Ti$_{2}$TaNbO$_{8}$ (space group C222) was studied in MACE-MPA-0 (machine-learned potential) (remark: doubtful: the cell and its end members may not have kept one structure), where its energy of mixing ΔE$_{mix}$ (reference states: TiTaO$_{4}$ and TiNbO$_{4}$, both in space group I-4m2) equals -4.536 meV/atom.